- Co (Fm-3m), P trapped at a vacancy, ferromagnetic, vacancies in equilibrium, under 1 bar of P2, if no compound forms: PBEsol on rescaled RPBE geometries (remark: not checked against measurements; beyond the dilute limit, so only a formal value) log10 of the phosphorus solubility (atoms per host atom) at 100 °C 27.4, log10 of the phosphorus solubility (atoms per host atom) at 400 °C 13.5, log10 of the phosphorus solubility (atoms per host atom) at 800 °C 7.1
- product complex for the gas-phase abstraction reaction Si(OCH₃)₄ + F → Si(OCH₂)(OCH₃)₃ + HF, S = 1/2: ωB97X-D3(BJ) C-H bond length (bond that breaks during the reaction) 4.17 Å, Mayer bond order of the reaction's scissile C–H bond 0.00, F-H bond distance (bond that forms during the reaction) 0.95 Å, Mayer bond order for the fluorine–hydrogen bond established in the course of the reaction 0.92
- cubic diamond (carbon), germanium–boron complex (GeC–BC), charge 0, spin 1/2, about C3v symmetry, nucleus: C with 4 C at 1.52 to 1.56 Å, 4.23 Å from the atom with the most spin, mean of 3 alike: DD-PBE0 on HSE06 geometries A_iso(¹³C) 6.15 MHz, b(¹³C) (where A∥ = a + 2b) 2.49 MHz, N↑ − N↓ in the atom's Voronoi cell 0.017 electrons
- model 2 of the SiO₂/Si₃N₄ interface, N atom (bonded to 4 Si at 1.80 to 2.03 Å; 2.0 Å from the defect's centre; 5.5 Å into the amorphous Si3N4 from the other interface) at a Si dangling bond (backed by three N) (charge +1; 6.4 Å into the amorphous Si3N4 from the interface) in a stack: r2SCAN ΔSCF on HSE06 geometries (remark: atoms' shifts narrowly missed their lab check; one small model of the interface) N 1s core-level shift relative to the same atom in the defect-free structure 1.65 eV